V2SiO5 (space group I41/amd)
functional: HSE06
remark: without scattering by spins
lattice thermal conductivity along a at 300 K by the Boltzmann equation in HSE06: 18.27 W/(m K)
lattice thermal conductivity along b at 300 K by the Boltzmann equation in HSE06: 18.27 W/(m K)
lattice thermal conductivity along c at 300 K by the Boltzmann equation in HSE06: 8.46 W/(m K)
mean lattice thermal conductivity with one isotope of each element at 300 K by the Boltzmann equation in HSE06: 15.02 W/(m K)
lattice thermal conductivity in its best direction at 300 K by the Boltzmann equation in HSE06: 18.27 W/(m K)

BaHf(BO3)2 (space group R-3)
functional: HSE06
lattice thermal conductivity along a at 300 K by the Boltzmann equation in HSE06: 3.34 W/(m K)
lattice thermal conductivity along b at 300 K by the Boltzmann equation in HSE06: 3.34 W/(m K)
lattice thermal conductivity along c at 300 K by the Boltzmann equation in HSE06: 1.58 W/(m K)
free path beyond which half of the heat is carried at 300 K by the Boltzmann equation in HSE06: 11.3 nm
mean lattice thermal conductivity with one isotope of each element at 300 K by the Boltzmann equation in HSE06: 2.80 W/(m K)
share of the heat-carrying phonons' scattering that is by four-phonon collisions at 300 K by the Boltzmann equation in HSE06: 23.3 %

Mg2CdTe3 (magnesium cadmium telluride) (space group Cc)
functional: HSE06
lattice thermal conductivity along a at 300 K by the Boltzmann equation in HSE06: 5.45 W/(m K)
lattice thermal conductivity along b at 300 K by the Boltzmann equation in HSE06: 5.09 W/(m K)
lattice thermal conductivity along c at 300 K by the Boltzmann equation in HSE06: 5.64 W/(m K)
free path beyond which half of the heat is carried at 300 K by the Boltzmann equation in HSE06: 185.8 nm
mean lattice thermal conductivity with one isotope of each element at 300 K by the Boltzmann equation in HSE06: 5.41 W/(m K)
share of the heat-carrying phonons' scattering that is by four-phonon collisions at 300 K by the Boltzmann equation in HSE06: 16.0 %

Cu2BeGeS4 (space group I-42m)
functional: HSE06
lattice thermal conductivity along a at 300 K by the Boltzmann equation in HSE06: 8.83 W/(m K)
lattice thermal conductivity along b at 300 K by the Boltzmann equation in HSE06: 8.83 W/(m K)
lattice thermal conductivity along c at 300 K by the Boltzmann equation in HSE06: 8.12 W/(m K)
free path beyond which half of the heat is carried at 300 K by the Boltzmann equation in HSE06: 119.4 nm
mean lattice thermal conductivity with one isotope of each element at 300 K by the Boltzmann equation in HSE06: 8.72 W/(m K)
share of the heat-carrying phonons' scattering that is by four-phonon collisions at 300 K by the Boltzmann equation in HSE06: 12.1 %

Ag3SnAs7 (silver tin arsenide) (space group P21/m)
functional: HSE06
lattice thermal conductivity along a at 300 K by the Boltzmann equation in HSE06: 2.52 W/(m K)
lattice thermal conductivity along b at 300 K by the Boltzmann equation in HSE06: 2.26 W/(m K)
lattice thermal conductivity along c at 300 K by the Boltzmann equation in HSE06: 2.02 W/(m K)
free path beyond which half of the heat is carried at 300 K by the Boltzmann equation in HSE06: 57.1 nm
mean lattice thermal conductivity with one isotope of each element at 300 K by the Boltzmann equation in HSE06: 2.27 W/(m K)
share of the heat-carrying phonons' scattering that is by four-phonon collisions at 300 K by the Boltzmann equation in HSE06: 9.0 %

alpha-copper(II) orthovanadate (space group P-1)
functional: HSE06
remark: without scattering by spins
lattice thermal conductivity along a at 300 K by the Boltzmann equation in HSE06: 8.61 W/(m K)
lattice thermal conductivity along b at 300 K by the Boltzmann equation in HSE06: 3.89 W/(m K)
lattice thermal conductivity along c at 300 K by the Boltzmann equation in HSE06: 7.23 W/(m K)
mean lattice thermal conductivity with one isotope of each element at 300 K by the Boltzmann equation in HSE06: 7.10 W/(m K)
lattice thermal conductivity in its best direction at 300 K by the Boltzmann equation in HSE06: 11.83 W/(m K)

CaNb2O4 (calcium niobium oxide) (space group Pbcm)
functional: HSE06
lattice thermal conductivity along a at 300 K by the Boltzmann equation in HSE06: 36.14 W/(m K)
lattice thermal conductivity along b at 300 K by the Boltzmann equation in HSE06: 11.31 W/(m K)
lattice thermal conductivity along c at 300 K by the Boltzmann equation in HSE06: 31.99 W/(m K)
free path beyond which half of the heat is carried at 300 K by the Boltzmann equation in HSE06: 67.3 nm
mean lattice thermal conductivity with one isotope of each element at 300 K by the Boltzmann equation in HSE06: 27.02 W/(m K)
share of the heat-carrying phonons' scattering that is by four-phonon collisions at 300 K by the Boltzmann equation in HSE06: 2.8 %

BaY2NiO5 (barium yttrium nickel oxide) (space group Immm)
functional: HSE06
remark: without scattering by spins
lattice thermal conductivity along a at 300 K by the Boltzmann equation in HSE06: 3.57 W/(m K)
lattice thermal conductivity along b at 300 K by the Boltzmann equation in HSE06: 2.82 W/(m K)
lattice thermal conductivity along c at 300 K by the Boltzmann equation in HSE06: 2.33 W/(m K)
mean lattice thermal conductivity with one isotope of each element at 300 K by the Boltzmann equation in HSE06: 2.91 W/(m K)
lattice thermal conductivity in its best direction at 300 K by the Boltzmann equation in HSE06: 3.57 W/(m K)

Sr2Bi2Te5 (strontium bismuth telluride) (space group P-3m1)
functional: HSE06+D3
lattice thermal conductivity along a at 300 K by the Boltzmann equation in HSE06: 2.86 W/(m K)
lattice thermal conductivity along b at 300 K by the Boltzmann equation in HSE06: 2.86 W/(m K)
lattice thermal conductivity along c at 300 K by the Boltzmann equation in HSE06: 1.71 W/(m K)
share of the heat-carrying phonons' scattering that is by four-phonon collisions at 300 K by the Boltzmann equation in HSE06: 7.9 %
lattice thermal conductivity in its best direction at 300 K by the Boltzmann equation in HSE06: 2.86 W/(m K)
free path beyond which half of the heat is carried at 300 K by the Boltzmann equation in HSE06: 24.6 nm

LaTmO3 (space group Pnma)
functional: HSE06
lattice thermal conductivity along a at 300 K by the Boltzmann equation in HSE06: 2.32 W/(m K)
lattice thermal conductivity along b at 300 K by the Boltzmann equation in HSE06: 2.33 W/(m K)
lattice thermal conductivity along c at 300 K by the Boltzmann equation in HSE06: 2.22 W/(m K)
free path beyond which half of the heat is carried at 300 K by the Boltzmann equation in HSE06: 28.8 nm
mean lattice thermal conductivity with one isotope of each element at 300 K by the Boltzmann equation in HSE06: 2.29 W/(m K)
share of the heat-carrying phonons' scattering that is by four-phonon collisions at 300 K by the Boltzmann equation in HSE06: 23.1 %

BeZnGe2Sb4 (space group I-42m)
functional: HSE06
remark: without scattering by electrons; metallic, and in good metals electrons carry most of the heat; the lattice part leaves out scattering by electrons, so may be too high
lattice thermal conductivity along a at 300 K by the Boltzmann equation in HSE06: 27.81 W/(m K)
lattice thermal conductivity along b at 300 K by the Boltzmann equation in HSE06: 27.81 W/(m K)
lattice thermal conductivity along c at 300 K by the Boltzmann equation in HSE06: 24.49 W/(m K)
mean lattice thermal conductivity with one isotope of each element at 300 K by the Boltzmann equation in HSE06: 27.74 W/(m K)
lattice thermal conductivity in its best direction at 300 K by the Boltzmann equation in HSE06: 27.81 W/(m K)

Ca2La2In2N (calcium lanthanum indium nitride) (space group I41/amd)
functional: HSE06
remark: without scattering by electrons; metallic, and in good metals electrons carry most of the heat; the lattice part leaves out scattering by electrons, so may be too high
lattice thermal conductivity along a at 300 K by the Boltzmann equation in HSE06: 1.97 W/(m K)
lattice thermal conductivity along b at 300 K by the Boltzmann equation in HSE06: 1.97 W/(m K)
lattice thermal conductivity along c at 300 K by the Boltzmann equation in HSE06: 1.46 W/(m K)
mean lattice thermal conductivity with one isotope of each element at 300 K by the Boltzmann equation in HSE06: 1.81 W/(m K)
lattice thermal conductivity in its best direction at 300 K by the Boltzmann equation in HSE06: 1.97 W/(m K)

half-Heusler YNiBi
functional: HSE06
lattice thermal conductivity along a at 300 K by the Boltzmann equation in HSE06: 7.65 W/(m K)
lattice thermal conductivity along b at 300 K by the Boltzmann equation in HSE06: 7.65 W/(m K)
lattice thermal conductivity along c at 300 K by the Boltzmann equation in HSE06: 7.65 W/(m K)
free path beyond which half of the heat is carried at 300 K by the Boltzmann equation in HSE06: 37.4 nm
mean lattice thermal conductivity with one isotope of each element at 300 K by the Boltzmann equation in HSE06: 7.73 W/(m K)
share of the heat-carrying phonons' scattering that is by four-phonon collisions at 300 K by the Boltzmann equation in HSE06: 5.4 %

BaNi2F6 (barium nickel fluoride) (space group P-31m)
functional: HSE06
remark: without scattering by spins
lattice thermal conductivity along a at 300 K by the Boltzmann equation in HSE06: 3.39 W/(m K)
lattice thermal conductivity along b at 300 K by the Boltzmann equation in HSE06: 3.39 W/(m K)
lattice thermal conductivity along c at 300 K by the Boltzmann equation in HSE06: 2.72 W/(m K)
mean lattice thermal conductivity with one isotope of each element at 300 K by the Boltzmann equation in HSE06: 3.18 W/(m K)
lattice thermal conductivity in its best direction at 300 K by the Boltzmann equation in HSE06: 3.39 W/(m K)

rocksalt strontium polonide
functional: HSE06
lattice thermal conductivity along a at 300 K by the Boltzmann equation in HSE06: 5.60 W/(m K)
lattice thermal conductivity along b at 300 K by the Boltzmann equation in HSE06: 5.60 W/(m K)
lattice thermal conductivity along c at 300 K by the Boltzmann equation in HSE06: 5.60 W/(m K)
free path beyond which half of the heat is carried at 300 K by the Boltzmann equation in HSE06: 28.2 nm
mean lattice thermal conductivity with one isotope of each element at 300 K by the Boltzmann equation in HSE06: 5.61 W/(m K)
share of the heat-carrying phonons' scattering that is by four-phonon collisions at 300 K by the Boltzmann equation in HSE06: 14.8 %

HgBeS2 (space group I-42d)
functional: HSE06
lattice thermal conductivity along a at 300 K by the Boltzmann equation in HSE06: 2.79 W/(m K)
lattice thermal conductivity along b at 300 K by the Boltzmann equation in HSE06: 2.79 W/(m K)
lattice thermal conductivity along c at 300 K by the Boltzmann equation in HSE06: 2.32 W/(m K)
free path beyond which half of the heat is carried at 300 K by the Boltzmann equation in HSE06: 42.8 nm
mean lattice thermal conductivity with one isotope of each element at 300 K by the Boltzmann equation in HSE06: 2.65 W/(m K)
share of the heat-carrying phonons' scattering that is by four-phonon collisions at 300 K by the Boltzmann equation in HSE06: 21.5 %

Ag2HgGeTe4 (space group I-4)
functional: HSE06
lattice thermal conductivity along a at 300 K by the Boltzmann equation in HSE06: 0.80 W/(m K)
lattice thermal conductivity along b at 300 K by the Boltzmann equation in HSE06: 0.80 W/(m K)
lattice thermal conductivity along c at 300 K by the Boltzmann equation in HSE06: 0.77 W/(m K)
free path beyond which half of the heat is carried at 300 K by the Boltzmann equation in HSE06: 55.4 nm
mean lattice thermal conductivity with one isotope of each element at 300 K by the Boltzmann equation in HSE06: 0.79 W/(m K)
share of the heat-carrying phonons' scattering that is by four-phonon collisions at 300 K by the Boltzmann equation in HSE06: 27.0 %

SrLa2O4 (space group Fd-3m)
functional: HSE06
lattice thermal conductivity along a at 300 K by the Boltzmann equation in HSE06: 7.83 W/(m K)
lattice thermal conductivity along b at 300 K by the Boltzmann equation in HSE06: 7.83 W/(m K)
lattice thermal conductivity along c at 300 K by the Boltzmann equation in HSE06: 7.83 W/(m K)
free path beyond which half of the heat is carried at 300 K by the Boltzmann equation in HSE06: 96.5 nm
mean lattice thermal conductivity with one isotope of each element at 300 K by the Boltzmann equation in HSE06: 7.84 W/(m K)
share of the heat-carrying phonons' scattering that is by four-phonon collisions at 300 K by the Boltzmann equation in HSE06: 4.7 %

MnPd5S (space group P4/mmm)
functional: HSE06
remark: without scattering by electrons or spins, k-mesh untested; metallic, and in good metals electrons carry most of the heat; the lattice part leaves out scattering by electrons, so may be too high
lattice thermal conductivity along a at 300 K by the Boltzmann equation in HSE06: 4.60 W/(m K)
lattice thermal conductivity along b at 300 K by the Boltzmann equation in HSE06: 4.60 W/(m K)
lattice thermal conductivity along c at 300 K by the Boltzmann equation in HSE06: 1.71 W/(m K)
mean lattice thermal conductivity with one isotope of each element at 300 K by the Boltzmann equation in HSE06: 3.67 W/(m K)
lattice thermal conductivity in its best direction at 300 K by the Boltzmann equation in HSE06: 4.60 W/(m K)

Tm3Au3Sb4 (thulium gold antimonide) (space group I-43d)
functional: HSE06
lattice thermal conductivity along a at 300 K by the Boltzmann equation in HSE06: 1.29 W/(m K)
lattice thermal conductivity along b at 300 K by the Boltzmann equation in HSE06: 1.29 W/(m K)
lattice thermal conductivity along c at 300 K by the Boltzmann equation in HSE06: 1.29 W/(m K)
free path beyond which half of the heat is carried at 300 K by the Boltzmann equation in HSE06: 38.8 nm
mean lattice thermal conductivity with one isotope of each element at 300 K by the Boltzmann equation in HSE06: 1.31 W/(m K)
share of the heat-carrying phonons' scattering that is by four-phonon collisions at 300 K by the Boltzmann equation in HSE06: 5.4 %

Bi8Te3 (bismuth telluride) (space group R-3m)
functional: HSE06+D3
remark: without scattering by electrons, k-mesh untested; metallic, and in good metals electrons carry most of the heat; the lattice part leaves out scattering by electrons, so may be too high
lattice thermal conductivity along a at 300 K by the Boltzmann equation in HSE06: 2.91 W/(m K)
lattice thermal conductivity along b at 300 K by the Boltzmann equation in HSE06: 2.91 W/(m K)
lattice thermal conductivity along c at 300 K by the Boltzmann equation in HSE06: 2.65 W/(m K)
lattice thermal conductivity in its best direction at 300 K by the Boltzmann equation in HSE06: 2.91 W/(m K)
mean lattice thermal conductivity with one isotope of each element at 300 K by the Boltzmann equation in HSE06: 2.83 W/(m K)

CuZn2InSe4 (space group I-42m)
functional: HSE06
lattice thermal conductivity along a at 300 K by the Boltzmann equation in HSE06: 7.77 W/(m K)
lattice thermal conductivity along b at 300 K by the Boltzmann equation in HSE06: 7.77 W/(m K)
lattice thermal conductivity along c at 300 K by the Boltzmann equation in HSE06: 8.06 W/(m K)
free path beyond which half of the heat is carried at 300 K by the Boltzmann equation in HSE06: 117.5 nm
mean lattice thermal conductivity with one isotope of each element at 300 K by the Boltzmann equation in HSE06: 7.96 W/(m K)
share of the heat-carrying phonons' scattering that is by four-phonon collisions at 300 K by the Boltzmann equation in HSE06: 14.1 %

AgZn2GaSe4 (silver zinc gallium selenide) (space group I-42m)
functional: HSE06
lattice thermal conductivity along a at 300 K by the Boltzmann equation in HSE06: 3.66 W/(m K)
lattice thermal conductivity along b at 300 K by the Boltzmann equation in HSE06: 3.66 W/(m K)
lattice thermal conductivity along c at 300 K by the Boltzmann equation in HSE06: 3.61 W/(m K)
free path beyond which half of the heat is carried at 300 K by the Boltzmann equation in HSE06: 94.2 nm
mean lattice thermal conductivity with one isotope of each element at 300 K by the Boltzmann equation in HSE06: 3.69 W/(m K)
share of the heat-carrying phonons' scattering that is by four-phonon collisions at 300 K by the Boltzmann equation in HSE06: 18.1 %

monoclinic hafnium(IV) oxide
functional: HSE06
lattice thermal conductivity along a at 300 K by the Boltzmann equation in HSE06: 12.40 W/(m K)
lattice thermal conductivity along b at 300 K by the Boltzmann equation in HSE06: 13.23 W/(m K)
lattice thermal conductivity along c at 300 K by the Boltzmann equation in HSE06: 10.53 W/(m K)
free path beyond which half of the heat is carried at 300 K by the Boltzmann equation in HSE06: 38.7 nm
mean lattice thermal conductivity with one isotope of each element at 300 K by the Boltzmann equation in HSE06: 12.19 W/(m K)
share of the heat-carrying phonons' scattering that is by four-phonon collisions at 300 K by the Boltzmann equation in HSE06: 3.5 %
measured: thermal conductivity = 1.14 W/(m K) (monoclinic), thermal conductivity = 1.67 W/(m K) (monoclinic, 311 K)